With DFT-r2SCAN, we obtain for FeCo3Ni in P21/m, #11 a volume per atom of 11.0 Å³ per atom.